Calculated properties

Formula  Space group  Theory  Remark  Energy of mixing from Ca2GeO4 and Pb2GeO4 in the Fddd structure [meV/atom]
CaPbGeO$_{4}$  No. 43  PBEsol0  doubtful: the cell and its end members may not have kept one structure  -1.139